At the PET-OMat-S (machine-learned potential) level, RbMnVBr6 [P312] shows an elastic constant C44 of 5.12 GPa, a Poisson's ratio (Hill) of 0.311, a longitudinal sound speed in the polycrystalline material of 2.493 km/s, a polycrystalline transverse sound velocity of 1.305 km/s and a Debye temperature from elastic constants of 133.0 K.
At the GAM level, an ordered Sn₀.₅Si₂Ge₁.₅C(100) slab [Imm2, No. 44] (5.2 Å film) shows a vacuum work function of 4.38 eV.
According to PET-OMat-S (machine-learned potential), a neutral antimony antisite on the arsenic site (site 2 of 3) in Ga₆As₅Sb [Pmm2, No. 25] (24-atom cell, from the pure elements) has a ΔEf of 0.55 eV.
According to HSE06, Na substituting for V in AlB2-type VB2 [P6/mmm] (1 in 8) (remark: doubtful: it includes the strain energy of another functional's geometry) has a substitution energy of 3.92 eV.
At the HSE06 level, a La₄YAu₅(101) slab [P4/mmm, No. 123] (14.4 Å film) shows an average DOS within approximately ±0.2 eV of the Fermi level of 0.585 states/eV per atom.
According to HISS, Co₂BiO₆ [P3̄1m, No. 162] has a calculated E_gap of 0.00 eV.
According to r²SCAN, lutetium on the hafnium site in MnHfF₆ [R3̄, No. 148] (1 in 4) has a calculated largest Eg near the Fermi energy of 3.181 eV and a calculated HOMO-LUMO gap of 0.000 eV.
At the rMS-RPBEl level, a (0001) film of CoPd (about 8 Å thick ({111} on the underlying cubic axes), with Pt for the outermost Pd) shows a net magnetization of 1.11 Bohr magnetons per atom.
According to HISS, a Sr₂OTe(010) slab [Cmcm, No. 63] (14.6 Å film) has a calculated smallest valence-to-conduction band gap at the same k-point of 1.631 eV.
At the r²SCAN level, Sb substituting for Se in a sheet of In2S2Se (25% Sb) (remark: doubtful: the moment doesn't fit the electron count, so bands are partly filled on this k-mesh) shows a net spin magnetization integrated over the cell of 0.778 Bohr magnetons and a highest spin magnetic moment among all atomic sites of 0.273 Bohr magnetons.
According to PBEsol, chlorine on the tellurium site in stannite Cu₂CdSiTe₄ (1 in 16) has a net spin magnetization integrated over the cell of 1 Bohr magnetons and a highest spin magnetic moment among all atomic sites of 0.236 Bohr magnetons.
At the LDA level, tavorite-type HFeSO₅ (remark: not the ground state; doubtful: the moment doesn't fit the electron count, so bands are partly filled on this k-mesh) shows a highest spin magnetic moment among all atomic sites of 3.602 Bohr magnetons. When HFeSO5 (Pnma) is measured, the ordered moment is 4.55 μB (for Fe, 4.2 K, neutron powder diffraction).
According to r²SCAN, Fe₂PtNi₉ [Cmmm, No. 65] has a ΔHf of -0.10 eV atom⁻¹.
At the r²SCAN level, Ag8Bi4Sb4TeSe15 [Pm] shows a lattice parameter a of 8.274 Å, a unit cell dimension b of 8.244 Å and a cell parameter along the c axis of 11.60 Å.
At the r2SCAN+SOC level, a neutral gold-site vacancy in La₂Rh₃Au [R3̄m, No. 166] (24-atom cell, from the pure elements) shows a ΔEf of 2.46 eV.
According to r2SCAN+SOC, the (110) surface of TiTaMoRh [F-43m] (8.8 Å film) has an E_surf of 2.72 J m-2.